First-principles data

## RhAsS (space group Pca21), Ir substituting for Rh, 1 in 8
HSE06 results
remark: doubtful: it includes the strain energy of another functional's geometry
substitution energy: 0.20 eV

## AlRuZr (space group P31m), Cd-for-Al substitution, 1 in 9
r²SCAN+SOC results
remark: doubtful: it includes the strain energy of another functional's geometry
substitution energy: 1.43 eV

## Ag$_2$Al$_2$Zn$_3$ (space group C2/m), Ga-for-Al substitution, 1 in 8
r²SCAN+D4 results
substitution energy: 0.06 eV

## FeSi$_3$Zr$_3$ (space group C2/m), Co-for-Fe substitution, 1 in 6
TM results
remark: doubtful: it includes the strain energy of another functional's geometry
substitution energy: -0.32 eV

## rock-salt chromium(III) nitride (space group Fm$\bar{3}$m), Ru-for-Cr substitution, 1 in 16
r2SCAN results
remark: not the ground state
substitution energy: 2.36 eV

## Se$_4$TiZr (space group P2/m), Sn-for-Se substitution (next to 1 Ti and 2 Zr), 1 in 16
SevenNet-0 (machine-learned potential) results
remark: doubtful: it includes the strain energy of another functional's geometry
substitution energy: 1.56 eV

## GaN$_8$Sc$_7$ (space group C2/m), C-for-N substitution (site 2 of 4), 1 in 24
LDA results
remark: doubtful: it includes the strain energy of another functional's geometry
substitution energy: 4.67 eV

## Bi$_2$GeTe$_4$ (space group R$\bar{3}$m), Cd-for-Bi substitution, 1 in 8
r²SCAN+rVV10 results
substitution energy: 0.19 eV

## GaOSc$_3$ (space group Pm$\bar{3}$m), F-for-O substitution, 1 in 7
r2SCAN results
substitution energy: 2.56 eV

## ε-Al$_8$Fe$_5$, Pd-for-Fe substitution (12-fold site), 1 in 10
LDA results
substitution energy: -0.40 eV

## Au$_2$FePd$_5$ (space group I4/mmm), Cr-for-Fe substitution, 1 in 4
HSE06 results
remark: doubtful: it includes the strain energy of another functional's geometry
substitution energy: -0.50 eV

## B$_2$VW$_2$ (space group P4/mbm), Ti-for-vanadium substitution, 1 in 6
SOGGA11 results
remark: doubtful: it includes the strain energy of another functional's geometry
substitution energy: -0.08 eV